Mg4Ca3Sr (P4/mmm), neutral Ca vacancy (VCa) (site 1 of 3), 32-atom simulation cell, with respect to the elemental phases | DFT (PBEsol) | ΔE_f: 1.55 eV
Ru2Ba3LiO9 (P-3m1), neutral O vacancy (VO) (next to 1 Ru), 30-atom simulation cell, with respect to the elemental phases | DFT (PBEsol) | ΔE_f: 2.88 eV
PtSiSb (Pbca), neutral Pt-on-Sb antisite (PtSb), 24-atom simulation cell, with respect to the elemental phases | DFT (PBEsol) | ΔE_f: 1.59 eV
Ga2Mg (Fd-3m), neutral Ga vacancy (VGa), 48-atom supercell, Ga-rich conditions | BLYP (remark: doubtful: it includes the strain energy of another functional's geometry) | ΔE_f: -1.27 eV
AlZn2LiO4 (I-42m), neutral Li-on-Al antisite (LiAl), 40-atom simulation cell, with respect to the elemental phases | DFT (PBEsol) | ΔE_f: 7.18 eV
Cr2Co (I4/mmm), neutral Co vacancy, 27-atom cell, Co-rich | DFT-LDA (remark: doubtful: it includes the strain energy of another functional's geometry) | ΔE_f: 2.91 eV
In2ScS4 (Imma), neutral S vacancy (VS) (next to 2 In and 2 Sc), 28-atom simulation cell, with respect to the elemental phases | PET-MAD-S 1.6 (machine-learned potential) | ΔE_f: 1.98 eV
Y4Ag3Ga (R-3m), neutral Y vacancy (next to 7 Ag and 1 Ga), 32-atom cell, from the pure elements | r2SCAN meta-GGA | ΔE_f: 2.14 eV
Ge3Si (Cm), neutral Ge vacancy (VGe) (site 2 of 12), 64-atom supercell, Si-rich conditions | PET-OMat-S (machine-learned potential) | ΔE_f: 2.36 eV
Pt3Sn2SSe9 (P3m1), neutral Se-on-Pt antisite (SePt) (site 1 of 3), 45-atom simulation cell, with respect to the elemental phases | MACE-MPA-0+D3(BJ) (machine-learned potential) | ΔE_f: 1.53 eV
MgSO4 (Pmn2_1), neutral O vacancy (VO) (site 3 of 3), 24-atom simulation cell, with respect to the elemental phases | DFT (PBEsol) | ΔE_f: 3.44 eV
PtSSe (P3m1), neutral interstitial Se (Se_i), 36-atom simulation cell, with respect to the elemental phases | rev-vdW-DF2 | ΔE_f: 1.74 eV